Simulation summary

CsRb2As (space group Fm-3m) by r2SCAN+rVV10 -> enthalpy of formation -0.44 eV atom⁻¹
scrutinyite (PbO$_2$) by DFT-PBE -> D$_{calc}$ 9.21 g/cm^3, signed distance to the hull of all other phases (positive above) 6 meV per atom, cohesive energy 3.85 eV atom⁻¹, DOS at E$_F$ 0.08 per eV per atom [experiment: density 9.8 g/cm³ (α (columbite), X-ray); PbO2 (P42/mnm): cohesive energy 232 kcal/mol]
Sr$_2$FeO$_3$F (space group P4/mmm, #123) by r2SCAN+U -> site magnetic moment (max.) 3.78 μB, volume magnetization μ$_{0M}$ 0.00 T, ferromagnetic stabilization energy relative to the lowest competing magnetic order -328 meV per magnetic atom
Be4SiN4 (space group P3m1) by DFT-r2SCAN -> calculated bandgap 2.53 eV
(NH$_4$)$_2$MoCl$_6$ (space group I4/mmm, #139) by r2SCAN+rVV10 -> cell volume per atom 13.9 Å^3/atom
CH$_4$O$_2$Se (space group P$\bar{1}$, #2) by r2SCAN+D4 -> enthalpy of formation -0.46 eV atom⁻¹
Rb$_2$ScSbSe$_4$ (space group P2/m, #10) by r2SCAN+rVV10 -> net magnetization 0.00 μ_B/atom
Lu$_2$Fe$_3$Al (space group P6$_3$/mmc, #194), pair: Al Fe by a learned potential, in random cells that it relaxed and DFT didn't -> MLFF-predicted energy of ordering for MLFF-relaxed structures not relaxed in DFT 17 meV per atom
VCrMnAl (space group F$\bar{4}$3m, #216) by DFT-r2SCAN -> net magnetization 0.75 μ_B/atom
AgCoCrF$_6$ (space group Pc, #7) by r2SCAN+U -> D$_{calc}$ 4.76 g/cm^3, signed distance to the hull of all other phases (positive above) 61 meV per atom
Li4BiSe2I3 (space group R-3m) by r2SCAN+D4 -> calculated bandgap 1.51 eV
Ti$_2$Pt (space group I4/mcm, #140) by DFT-r2SCAN -> cell volume per atom 17.1 Å^3/atom
Na$_2$Ni$_3$O$_6$ (space group Cm, #8) by r2SCAN+U -> cell volume per atom 10.4 Å^3/atom
NiV$_2$S$_4$ (space group Fd$\bar{3}$m, #227) by DFT-r2SCAN -> enthalpy of formation -0.99 eV atom⁻¹
WOCl$_2$ (space group P6$_3$/m, #176) by r2SCAN+rVV10 -> enthalpy of formation -1.36 eV atom⁻¹ [experiment: WOCl2 (phase not stated): formation enthalpy -648 kJ/mol, or -1.68 eV/atom (298 K)]
Ni9Se2S6 (space group I4/mmm) by DFT-PBE -> D$_{calc}$ 5.54 g/cm^3, signed distance to the hull of all other phases (positive above) 7 meV per atom, cohesive energy 4.26 eV atom⁻¹, DOS at E$_F$ 1.08 per eV per atom